First-principles data

When a neutral Rb interstitial in RbTaSBr4 (space group C2) (28-atom cell, from the pure elements) is calculated with HSE06+D3(BJ) (remark: doubtful: it includes the strain energy of another functional's geometry), the E$_f$ is -1.11 eV.
We ran r2SCAN+D3(BJ) on Cd$_{Zn}^{0}$ in monoclinic ordered Mg$_{0.375}$Cd$_{0.375}$Zn$_{0.25}$O (space group C2/m, No. 12) (32-atom cell, from the pure elements) and found that its E$_f$ is 0.88 eV.
When v$_{Se}^{0}$ in tetragonal Sr$_2$Cu$_3$Se$_2$O$_2$ (space group I4/mmm, No. 139) (36-atom cell, from the pure elements) is calculated with SG4 (remark: doubtful: it includes the strain energy of another functional's geometry), the E$_f$ is 2.96 eV.
We ran HSE06 hybrid DFT on Mo$_{Ru}^{0}$ (8-fold site) in rhombohedral Mo$_2$Ru$_4$CuAl intermetallic (space group R-3m, No. 166) (32-atom cell, from the pure elements) (remark: doubtful: it includes the strain energy of another functional's geometry) and found that its E$_f$ is 1.12 eV.
When v$_{Ta}^{0}$ (next to 2 Au and 12 Ta) in tetragonal Ta$_3$Au$_2$ intermetallic (space group I4/mmm, No. 139) (25-atom cell, Ta-rich) is calculated with r2SCAN+SOC, the E$_f$ is 3.26 eV.
We ran r2SCAN meta-GGA on v$_{Se}^{0}$ (site 8 of 8) in monoclinic Ta$_3$WSe$_8$ (tantalum tungsten selenide) (space group Cm, No. 8) (36-atom cell, from the pure elements) (remark: doubtful: it includes the strain energy of another functional's geometry) and found that its E$_f$ is 2.26 eV.
We ran PET-OMAD-S (machine-learned potential) on Ta$_{Nb}^{0}$ in orthorhombic TaNb$_2$WS$_8$ (tantalum niobium tungsten sulfide) (space group Imm2, No. 44) (24-atom cell, from the pure elements) (remark: doubtful: it includes the strain energy of another functional's geometry) and found that its E$_f$ is 0.04 eV.
We ran DFT-LDA on v$_{Mg}^{0}$ in trigonal MgCuSi (magnesium copper silicide) (space group P31m, No. 157) (27-atom cell, from the pure elements) (remark: doubtful: it includes the strain energy of another functional's geometry) and found that its E$_f$ is 1.37 eV.